Calculated properties

LDA on r2SCAN+rVV10 geometries predicts that a free-standing (010) film of 10 cation layers cut from β (C2/m) Ga2O3 (indexed on a 12.2 × 3.0 × 5.8 Å cell, in-plane lattice relaxed, with areas as cut, bare) (remark: not checked against measurements) has a surface energy (mean of both faces) of 1.6 J/m^2, an energy relative to the bulk β (C2/m) phase of 337.2 meV per cation and a vacuum-level difference ΔE_vac between the two sides (absolute value) of 0.00 eV.